First-principles data

r2SCAN+rVV10 shifted to the HSE06 gap gives C$_9$H$_7$BrN$_2$O$_4$ [P2$_1$, monoclinic] an onset of direct absorption at 1 per μm of 4.15 eV, a theoretical onset above band gap of 1.01 eV, an onset of direct absorption at 10 per μm of 4.59 eV, a direct absorption at 589 nm of 0.00 per μm and an efficiency of an ideal solar cell 0.5 μm thick by direct absorption of 0.8 %. r2SCAN shifted to the HSE06 gap + SOC gives Pb$_2$(HF$_2$)F$_3$ [Cmcm, orthorhombic] an onset of direct absorption at 1 per μm of 5.10 eV, a theoretical onset above band gap of 0.17 eV, an onset of direct absorption at 10 per μm of 5.31 eV, a direct absorption at 589 nm of 0.00 per μm and an efficiency of an ideal solar cell 0.5 μm thick by direct absorption of 0.0 %. r2SCAN shifted to the HSE06 gap gives Cs$_2$KNa$_2$ReO$_6$ [C2/m, monoclinic] an onset of direct absorption at 1 per μm of 3.87 eV, a theoretical onset above band gap of 0.28 eV, an onset of direct absorption at 10 per μm of 4.25 eV, a direct absorption at 589 nm of 0.00 per μm and an efficiency of an ideal solar cell 0.5 μm thick by direct absorption of 0.1 %. r2SCAN+rVV10 shifted to the HSE06 gap predicts that C$_4$H$_4$FN$_3$O [P2$_1$/c, monoclinic] has an onset of direct absorption at 1 per μm of 4.50 eV, a theoretical onset above band gap of 0.49 eV, an onset of direct absorption at 10 per μm of 4.55 eV, a direct absorption at 589 nm of 0.00 per μm and an efficiency of an ideal solar cell 0.5 μm thick by direct absorption of 0.0 %.